DFT results

(101) face of α-cristobalite (SiO$_2$) bearing 4.9 silicon–hydrogen bonds per square nanometer, reaction Si-H* + Ru(tmm)(CO)3 → Si-Ru(CO)3(tmm·H)* (Ru(tmm)(CO)3 = tricarbonyl(trimethylenemethane)ruthenium), surface cell area 1.63 nm²
functional: ωB97M-V//r²SCAN+rVV10
remark: r2SCAN+rVV10 missed its lab check on barriers
energy barrier with respect to the adsorbed state: 2.79 eV
E$_{TS}$ − E(separated reactants): 2.32 eV

hydrogen-passivated Si(100)-2×1 surface with one H bonded to each dimer Si atom, reaction Si-H* + TaCl5 → Si-TaCl4* + HCl (ligand exchange on a hydrogen-ended surface), cell area 1.18 nm²
functional: RPBE//r²SCAN+rVV10
remark: not checked against measurements
ΔE‡ relative to the adsorbed reactants: 1.57 eV
relative energy of the TS (separated reactants = 0): 1.97 eV
E$_a$,rev (from adsorbed products): 0.21 eV
overall ΔE‡ including the desorption step (greatest rise from any state to any that follows it): 1.97 eV

a-Si$_3$N$_4$ with an areal density of 4.3 per nm² for NH$_2$ and 4.3 per nm² for NH, reaction N-H* + Hf(NEtMe)4 → N-Hf(NEtMe)3* + HNEtMe (Hf(NEtMe)4 = tetrakis(ethylmethylamido)hafnium) at a full inhibitor layer of acetylacetone (enol) (bound by Hacac + NH2* → C5H7O2* + NH3; 3.4 per nm²), less one molecule per cell,, surface cell area 1.16 nm²
functional: r²SCAN+rVV10
remark: not checked against measurements; crowded by its periodic images; from a constrained structure, not a true saddle; its edge-sharing tetrahedra may be unusually reactive; one patch of a glass that a learned potential made; the slab has a lower form
energy barrier with respect to the adsorbed state: 2.61 eV

otherwise H-passivated Si(110) surface, reaction F* + H* → HF(g) (recombinative desorption) at two bonded surface atoms (Ge-F and Ge-H), 1.25 nm² supercell
functional: HSE06-D3(BJ)//r²SCAN+rVV10
remark: r2SCAN+rVV10 missed its lab check on barriers
energy barrier: 2.18 eV
activation energy of the reverse reaction starting from the adsorbed products: 0.66 eV

bare TiN(100) slab, reaction phenol → OPh* + H* (by O-H scission, with the H going to the surface's N), surface cell area 1.16 nm²
functional: rev-vdW-DF2//r²SCAN+rVV10
remark: r2SCAN+rVV10 missed its lab check on barriers
energy barrier with respect to the adsorbed state: 0.16 eV
E$_{TS}$ − E(separated reactants): -0.77 eV

clean TiSi$_2$(001) with the C54 structure, reaction Ru(EtCp)(NC4H4) → C11H12NRu* + H* (by C-H scission; Ru(EtCp)(NC4H4) = (ethylcyclopentadienyl)(pyrrolyl)ruthenium), surface cell area 1.57 nm²
functional: r²SCAN+rVV10
remark: this method missed its lab check on barriers; the adsorbed molecule has a nearly broken bond; the slab has a lower form
energy barrier with respect to the adsorbed state: 1.00 eV